Calculated properties

PBE gives La2NiSnO6(010) (P2_1/c) (t_film = 5.8 Å) an electron affinity of 3.84 eV.
PBE gives a sheet of MoSe2 an electron affinity of 3.87 eV.
HSE06 gives a free-standing 2D crystal of rhombohedral CrBr3 (N = 2 layers) an electron affinity of 4.56 eV.
PBE gives Pb2CdAs2(100) (Cmc2_1) (t_film = 6.7 Å) an electron affinity of 3.89 eV.
PBEsol gives the (010) surface of AlBN2 (Cm) (4.1 Å film) an electron affinity of 3.64 eV.
r²SCAN+rVV10 predicts that the (100) surface of KMgSb (P4/nmm) (19.4 Å film) has an electron affinity of 2.40 eV.
PBE+D3 gives wurtzite MgTe(10-10) (t_film = 15.8 Å) an electron affinity of 3.37 eV.
LDA predicts that a film, in (110) orientation, of AlAs (ca. 14 Å thick, outermost arsenic exchanged for phosphorus) has an electron affinity of 4.74 eV.
r²SCAN+D3(BJ) gives the (110) surface of ThGeO4 (I41/amd) (12.8 Å film) an electron affinity of 3.15 eV.
PBEsol predicts that TlSe-type TlInSe2(101) (t_film = 7.8 Å) has an electron affinity of 3.65 eV.
HSE06 gives the (110) surface of Na3Bi (Fm-3m) (16.1 Å film) an electron affinity of 3.25 eV.
HSE06 gives InN(110) (F-43m) (t_film = 10.6 Å) an electron affinity of 4.73 eV. Experiment gives InN (P63mc) an electron affinity of 5.8 eV.